First-principles data

According to PBEsol ΔSCF on r2SCAN+rVV10 geometries, an S atom (bonded to 2 C, and to Hf of the surface) of intact adsorbed thiophene on hydroxylated monoclinic HfO2(-111), with 2.3 terminal OH and 2.3 bridging OH per nm² (coverage 0.76 per nm²) (remark: not checked against measurements) has a core-level S 2p3/2 binding-energy shift (relative to S bonded to 2 C in gaseous thiophene) of -0.52 eV.
At the r2SCAN with semicore states level, an O atom (bonded to 3 Ga at 1.87 to 1.91 Å) in amorphous Ga2O3 (a-Ga2O3) (quenched structure 3, no defects) (remark: such values missed their lab check; a learned potential made the glass) shows a ¹⁷O quadrupolar coupling constant C_Q of 5.91 MHz.
At the RPBE level, diffusion of the Al self-interstitial in bulk RuAl (remark: the same calculation in r2SCAN missed its lab check; the defect's lowest form includes an antisite, and might come apart; a path might leave an antisite behind) shows an activation barrier for migration of 0.38 eV.
According to hybrid DFT (HSE06), wurtzite ZnO co-doped with Na (4.17% of cation sites) and In (4.17% of cation sites) (fully relaxed, single Zn44Na2In2O48 SQS) (remark: not checked against measurements) has a piezoelectrically stiffened longitudinal sound velocity along the c axis of 6.24 km s⁻¹.
At the dielectric-dependent range-separated hybrid r2SCAN level, Sn_W with an adjacent S vacancy in freestanding single-layer 2H-WS2 shows a maximum stable charge state of 1 e and a lowest accessible stable charge state q of -2 e.
At the PBEsol ΔSCF on r2SCAN+rVV10 geometries level, a C atom (bonded to H, C and N; one of 2 alike) of intact adsorbed 1,3-dimethylimidazol-2-ylidene on Cl–Si(100)(2×1) with one Si–Cl bond per dimer atom (coverage 0.85 × 10¹⁴ cm⁻²) (remark: a bond of the surface opens; less sure, as electrons probably drifted into a level that the hole pulls down) shows a C 1s binding energy (referenced to the vacuum level of the adsorbate-free surface, calibrated to one measured line) of 291.77 eV.
At the ωB97M-V//ωB97X-D3(BJ) level, the gas-phase dissociation NiI(NH2) → Ni(NH2) + I (remark: not checked against measurements) shows an energy required to break the bond at T = 0 K of 2.90 eV.
According to r2SCAN on r2SCAN+rVV10 geometries, the reaction Si-CH3 + HF → Si-F + CH4 of one molecule with one Si-CH3 bond in OSG (SiCOH) with one methyl group per Si atom (modeled as Si22C22O33H66) (for one 1.86 Å Si–C bond selected for low transition-state energy, attacked Si coordinated by 2 O and 2 C, leaving C by 3 H and 1 Si, at 110°, 111° and 112° to the breaking bond) (remark: barely checked against measurements; the glass is a bond-switching model; probably about 0.2 eV too low, to judge by coupled cluster on molecules) has a transition-state energy relative to the gas-phase molecule and pristine glass of 1.35 eV and a reaction barrier measured from the molecule's most stable state beside the bond of 1.75 eV.
According to DFT (r2SCAN), an O atom (bonded to 2 In and 1 Ga; 3.77 Å from the defect) at interstitial H (charge +1; as a hydroxyl; nearest metals In at 2.4 Å, In at 2.6 Å, Ga at 2.6 Å, Ga at 2.6 Å and Zn at 2.7 Å) in amorphous phase of In-Ga-Zn-O with 3:2:1 cation stoichiometry (remark: not checked against measurements; a learned potential made the glass; without the cell's charged background, about 0.2 eV higher per unit of positive charge; with the core hole its sign may differ) has an initial-state contribution to the O 1s binding energy shift from the average over O atoms in the defect-free film of 0.16 eV and a defect-induced initial-state shift in the O 1s binding energy of the same atom of 0.02 eV.
According to RPBE, interfacial Al in the Cu(111)/Ta-TaN(0001) coincidence interface (Ta-terminated TaN, WC structure type) (solute coverage 1 atom per 0.66 nm², 4:3 coincidence cell, 30° rotation, TaN strained -0.6% and -0.6%) (remark: the same calculation in r2SCAN missed its lab check; an idealized interface, with no sites tried inside the TaN; the conductor would break within itself first) has a Rice-Wang strengthening energy per solute atom (positive = strengthening, negative = embrittling), solute remaining on the Cu surface of 0.16 eV.
According to RPBE//rev-vdW-DF2, Co/Si-terminated CoSi(100) with adsorbed CO (remark: the same calculation in rev-vdW-DF2 missed its lab check on binding energies) has a G_ads (harmonic), 10 Pa, 200 °C of -0.55 eV, a G_ads (harmonic), 10 Pa, 300 °C of -0.32 eV and a G_ads (harmonic), 10 Pa, 400 °C of -0.10 eV.
According to transition-state theory on HSE06-D3(BJ)//r2SCAN+rVV10, H2O adsorbed on a full inhibitor layer of methanesulfonic acid (bound by MeSO3H + OH* → CH3SO3* + H2O; 3.4 per nm²) on amorphous SiO2 with 4.1 OH/nm² (in-plane cell area 1.45 nm², pressure of the gas 10 Pa) (remark: r2SCAN+rVV10 missed its lab check on layers' densities and losses; one patch of a glass that a learned potential made; the slab has a lower form) has a log10 of the equilibrium fractional coverage of the molecular (non-dissociated) precursor state at 250 °C, ignoring its reactions of -6.1.